DFT results

At the r2SCAN level, Ni2Zn3Si (Fd-3m) shows a zz component of the Ni electric-field-gradient tensor in its principal axis system of -4.00 ×10²¹ V/m², a Ni-site field-gradient asymmetry parameter of 0.00, a Ni quadrupolar coupling constant CQ (absolute value) of 15.7 MHz, a Ni NQR frequency ν_NQR (highest line) of 7.83 MHz, a zz component of the Zn electric-field-gradient tensor in its principal axis system of -5.64 ×10²¹ V/m² and a Zn-site field-gradient asymmetry parameter of 0.36.